Simulation summary

[r2SCAN] Ti₃TaN₂ (P2₁/m, No. 11), (101) face: work function = 3.54 eV
[r2SCAN] KAsSe₂ (Cc, No. 9), neutral missing Se atom (v_Se), Se-rich regime: formation energy = 1.04 eV